First-principles data

compound; space group; case; method; result
Hf2TiSi2; P4/mbm, No. 127; -; DFT (PBEsol); ΔE_f -0.85 eV per atom
Tl3VO4; Imm2, No. 44; -; DD-r2SCANH with spin-orbit coupling; calculated energy band gap 3.54 eV
Mo3B2; P4/mbm, No. 127; -; r2SCAN meta-GGA; "surface energy γ of the lowest-energy face in its most stable termination at the boron-rich limit 2.82 J/m^2; electron work function for the energetically most favorable surface orientation and termination in the boron-rich limit 4.69 eV"
SrNi4O8; R-3m; -; r2SCAN+U; "ρ 4.50 g/cc; formation energy ΔE_cp relative to the most competing phases 38 meV per atom"
Na2UGeO6; P4_2/m, No. 84; -; HSE06 hybrid DFT; net spin moment 0.00 μB/atom
Mg16Hf7MoO32; C2/m, No. 12; -; r2SCAN meta-GGA; cell volume per atom 12.7 Å³ per atom
Ca4Ag3In; Pmm2; -; r2SCAN meta-GGA; "ρ 4.50 g/cc; formation energy ΔE_cp relative to the most competing phases 27 meV per atom; cohesive energy (E_coh) 2.77 eV per atom; DOS at E_F 0.67 per eV per atom"
Ag2InBS4; I-4; (100) surface; r2SCAN+rVV10; E_surf 0.86 J/m^2
BaAu2; P6/mmm, No. 191; -; r2SCAN meta-GGA; incompressibility 51 GPa
(010)-oriented HgZn3S4 surface; Pmn2_1, No. 31; -; r2SCAN+rVV10; "EA (semi-local DFT) 4.39 eV; ionization energy (IE) calculated with a semilocal XC functional 6.14 eV"
HfTi3N4; Pm-3m, No. 221; interstitial selenium (Se_i); r2SCAN meta-GGA; change in total magnetic moment of the cell on adding one Se atom 0.00 μB
(001)-oriented KRh2As2 surface; I4/mmm, No. 139; -; the study of adsorption in HSE06 (starting from r2SCAN's structures); "HSE06 ΔE_ads(H) 0.64 eV; energy of adsorption of CO from the Heyd–Scuseria–Ernzerhof (HSE06) functional -0.242 eV; ΔE_ads(H) − ΔE_ads(CO) (HSE06) 0.88 eV"
Y2GaS; Cmcm, No. 63; -; r2SCAN+rVV10; "G 56 GPa; Young's modulus of elasticity 137 GPa"
BaIr2B2; I4/mmm, No. 139; -; r2SCAN meta-GGA; "ρ 10.17 g/cc; formation energy ΔE_cp relative to the most competing phases -32 meV per atom; cohesive energy (E_coh) 6.32 eV per atom; DOS at E_F 0.23 per eV per atom"
(11-20)-oriented Zr6NiGa2 surface; P-62m, No. 189; -; the study of adsorption in HSE06+D4 (starting from r2SCAN's structures); "hydrogen adsorption energy E_ads at the HSE06-D4 level -1.38 eV; nitrogen adsorption energy E_ads at the HSE06-D4 level -3.55 eV; ΔE_H* − ΔE_N* at the HSE06-D4 level 2.16 eV"
Cs4ZrTe4; P4_2/nmc, No. 137; -; HSE06 hybrid DFT; calculated lowest direct bandgap 3.10 eV